Computed values

HISS run on In on Al's site near the interface of Al2O3 on As-terminated In0.5Ga0.5As(001), 0.2 Å into the amorphous Al2O3 from interface 1, the upper As-terminated (001) face of In0.5Ga0.5As against Al2O3, at a site bonded to 1 As + 4 O (remark: one site in one model; includes a wider rearrangement of the stack; not converged with the cell's size; the same calculation in HSE06 missed its lab check) finished: (0/-1) charge transition level above the VBM of In₀.₅Ga₀.₅As = 0.54 eV